formula, symmetry, theory, remark, enthalpy of formation [eV atom⁻¹]
Ca₄MgZnO₆, #12, r²SCAN, -, -2.83
InAl₂PAs₂, #156, DFT-LDA, -, -0.39
Ti₂Rh₂AsP, #115, SevenNet-0 (machine-learned potential), -, -0.90
BaRhZn₂, #160, SOGGA11, -, -0.35
LaAuF6, Fm-3m, GGA-PBEsol, -, -2.36
LaAuSn, #194, DFT-LDA, -, -0.88
TiSiC2, P63mc, PET-OMat-S (machine-learned potential), -, -0.10
BaBiS₃, #74, HSE, -, -0.93
VRuF6, R-3, r2SCAN+rVV10, -, -2.57
V₄Ge₃Sn, #160, GGA-PBEsol, -, 0.07
WReS3Se, P3m1, HSE06+D3(BJ), -, -0.65
Ga₄AlP₂Sb₃, #8, TPSS, doubtful: it includes the strain energy of another functional's geometry, -0.23
TaSi, #198, GGA-PBEsol, -, -0.52
Rh₃Mg₂In, #164, GGA-PBEsol, -, -0.48
BaCaW₂O₈, #82, DFT-LDA, doubtful: it includes the strain energy of another functional's geometry, -2.92
BeZnS₂, #8, PET-OMAD-S (machine-learned potential), -, -0.95
ZrPt2S6, C2/m, rVV10, -, -0.82
Pt₃Pd₅, #166, PET-OMAD-S (machine-learned potential), -, -0.04
ZrAu₂Ga, #225, r²SCAN, -, -0.47
Y₆Zn₂AlIn₃, #107, AM05, doubtful: it includes the strain energy of another functional's geometry, -0.46
LaNi₂Si, #166, GGA-PBEsol, -, -0.68
Pb₃Ge₂HgTe₆, #12, MACE-MPA-0 (machine-learned potential), -, -0.23
CsRb3TeHI, Imm2, PET-MAD-S 1.6+D3(BJ) (machine-learned potential), -, -1.14
CuHg₂GaSe₂S₂, #1, HSE, doubtful: it includes the strain energy of another functional's geometry, -0.46
Hf6Mo2WPd3, Cmmm, r2SCAN+SOC, -, -0.42
ScGa₃Se₂Te₄, #160, r2SCAN+SOC, doubtful: it includes the strain energy of another functional's geometry, -0.58
Cd₄PbS₅, #160, r²SCAN, -, -0.74
BaLaZn₂Ge₂, #164, LAK, -, -0.63
Li₂SiTeO₆, #146, GGA-PBEsol, -, -1.97
Ta₂VB₄, #71, SevenNet-l3i5 (machine-learned potential), -, -0.74
Ag₃BiSe₄, #121, TM, -, 0.06
GaSeS, Pmna, PET-MAD-S 1.6 (machine-learned potential), -, -0.58